Computed values

Zr2CO in R3m / OFR2 / mean density of states in a window of roughly ±0.2 eV centred on EF: 0.153 states/eV per atom / mean magnitude of the group velocity on the Fermi surface: 3.923 10⁵ m/s
Mg2TeH2 in I4/mmm / HSE / mean density of states in a window of roughly ±0.2 eV centred on EF: 0.091 states/eV per atom
VWPt2 in Cmmm / HSE / mean density of states in a window of roughly ±0.2 eV centred on EF: 0.456 states/eV per atom / mean magnitude of the group velocity on the Fermi surface: 5.376 10⁵ m/s / modulus of rigidity (Hill average): 166.5 GPa / aggregate Young's modulus Y (VRH): 421.9 GPa / Poisson's ratio (Voigt–Reuss–Hill average): 0.267 / vL (polycrystal): 5.416 km s⁻¹
GaAl2N2P in P3m1 / SCAN / mean density of states in a window of roughly ±0.2 eV centred on EF: 0.060 states/eV per atom
Al5P3Bi2 in R3m / AM05 / mean density of states in a window of roughly ±0.2 eV centred on EF: 0.092 states/eV per atom
BaPtAl2 in R3m / HSE / mean density of states in a window of roughly ±0.2 eV centred on EF: 0.637 states/eV per atom / mean magnitude of the group velocity on the Fermi surface: 3.864 10⁵ m/s
L12 VPd3, under uniaxial strain of +1.5% in the [111] direction / GGA-PBEsol (remark: not the ground state) / mean density of states in a window of roughly ±0.2 eV centred on EF: 1.153 states/eV per atom / mean magnitude of the group velocity on the Fermi surface: 2.197 10⁵ m/s / near-EF spin polarization: 89.66 % / maximum site-projected spin moment: 1.324 Bohr magnetons / elastic strain energy: 3.074 meV/atom / tension-positive uniaxial stress: 4.565 GPa
Ni2Cu3 in P-3m1 / r²SCAN / mean density of states in a window of roughly ±0.2 eV centred on EF: 1.079 states/eV per atom / directionally averaged bare plasma frequency: 3.512 eV / ab-plane unscreened plasma frequency: 2.810 eV / ωp ∥ c: 4.605 eV / direction-averaged ρλ: 12.63 10⁻¹⁶ Ω m² / product of resistivity and electron mean free path in the ab plane: 13.95 10⁻¹⁶ Ω m²
Sr2Ag3Al in Cm / N12 / mean density of states in a window of roughly ±0.2 eV centred on EF: 0.608 states/eV per atom
MnIrCoGe in F-43m, at a pressure of 3 GPa / GGA-PBEsol / mean density of states in a window of roughly ±0.2 eV centred on EF: 0.267 states/eV per atom / mean magnitude of the group velocity on the Fermi surface: 5.690 10⁵ m/s / near-EF spin polarization: 96.57 % / maximum site-projected spin moment: 3.278 Bohr magnetons
Ca2CuAuO4 in P4/mmm / HISS / mean density of states in a window of roughly ±0.2 eV centred on EF: 0.065 states/eV per atom
La2PtCuC in P4/mmm, constrained to the La2CoCuC lattice / HSE / mean density of states in a window of roughly ±0.2 eV centred on EF: 0.587 states/eV per atom
TaSe2 in R-3m, +3% biaxial strain in the (0001) plane, other dimensions held / optB88-vdW / mean density of states in a window of roughly ±0.2 eV centred on EF: 0.678 states/eV per atom / mean magnitude of the group velocity on the Fermi surface: 4.095 10⁵ m/s / elastic strain energy: 19.30 meV/atom / avg. in-plane stress (+ = tension): 4.090 GPa
Zn3Si in Cmmm, constrained to the Cu3Si lattice / GGA-PBEsol / mean density of states in a window of roughly ±0.2 eV centred on EF: 0.263 states/eV per atom / directionally averaged bare plasma frequency: 11.80 eV / direction-averaged ρλ: 5.538 10⁻¹⁶ Ω m²
TaGe in I41md / GGA-PBEsol / mean density of states in a window of roughly ±0.2 eV centred on EF: 0.872 states/eV per atom / mean magnitude of the group velocity on the Fermi surface: 2.303 10⁵ m/s
Ta3VN2 in P3m1 / GGA-PBEsol / mean density of states in a window of roughly ±0.2 eV centred on EF: 0.445 states/eV per atom / modulus of rigidity (Hill average): 131.7 GPa / aggregate Young's modulus Y (VRH): 340.8 GPa / C11: 470.1 GPa / C12: 133.6 GPa / C13: 206.9 GPa
Sn2GaSbS5 in R3m / SOGGA / mean density of states in a window of roughly ±0.2 eV centred on EF: 0.178 states/eV per atom
Zn5SSe2Te2 in R3m / GGA-PBEsol / mean density of states in a window of roughly ±0.2 eV centred on EF: 0.250 states/eV per atom
ZrGa2 in P6/mmm / WC+SOC / mean density of states in a window of roughly ±0.2 eV centred on EF: 0.184 states/eV per atom
ZrHfSe2Te2 in P2/m / r²SCAN+rVV10+SOC / mean density of states in a window of roughly ±0.2 eV centred on EF: 0.117 states/eV per atom
CoNi3Mn2 in P2/m, on the lattice of CoNi3Al2 / HSE / mean density of states in a window of roughly ±0.2 eV centred on EF: 0.120 states/eV per atom / near-EF spin polarization: 75.80 % / maximum site-projected spin moment: 3.975 Bohr magnetons
Ni2GeSi in Pmc21 / GGA-PBEsol / mean density of states in a window of roughly ±0.2 eV centred on EF: 0.258 states/eV per atom
LaNi2Ga2 in I4/mmm / revTPSS / mean density of states in a window of roughly ±0.2 eV centred on EF: 0.876 states/eV per atom
WRu3Al2 in P4/mmm, -1% biaxial strain in the (100) plane / r²SCAN+SOC / mean density of states in a window of roughly ±0.2 eV centred on EF: 0.467 states/eV per atom / avg. in-plane stress (+ = tension): -3.910 GPa